We ran r²SCAN+rVV10 on Na2SrMgBi2 [Pmc2_1, No. 26] and found that its r.m.s. amplitude of vibration of sodium parallel to the a axis at 298 K is 0.185 angstrom, its Na rms displacement from equilibrium along b, ⟨u_b²⟩^(1/2), at 298 K is 0.160 angstrom, its Na c-axis RMS displacement at 298 K is 0.174 angstrom, its r.m.s. amplitude of vibration of strontium parallel to the a axis at 298 K is 0.116 angstrom, its Sr rms displacement from equilibrium along b, ⟨u_b²⟩^(1/2), at 298 K is 0.130 angstrom and its Sr c-axis RMS displacement at 298 K is 0.107 angstrom. When Ca2CoF6 [P21/c] is calculated with r²SCAN+U, the per-axis rms displacement of Ca atoms from equilibrium at 298 K is 0.099 angstrom, the per-axis rms displacement of Co atoms from equilibrium at 298 K is 0.096 angstrom and the per-axis rms displacement of F atoms from equilibrium at 298 K is 0.115 angstrom. We ran r²SCAN+rVV10 on Cu2HgSnTe2S2 [C2, No. 5] and found that its computed electronic band gap Eg with SOC included is 0.00 eV. When valence-band holes in La2Te4O11 [C2/c, No. 15] is calculated with r²SCAN with spin–orbit coupling, the Seebeck coefficient at 600 K and a carrier concentration of 1e+18 cm⁻³ is 671 μV K⁻¹, the Seebeck coefficient at 600 K and a carrier concentration of 1e+19 cm⁻³ is 473 μV K⁻¹, the Seebeck coefficient at 600 K and a carrier concentration of 1e+20 cm⁻³ is 278 μV K⁻¹ and the Seebeck coefficient at 600 K and a carrier concentration of 1e+21 cm⁻³ is 110 μV K⁻¹.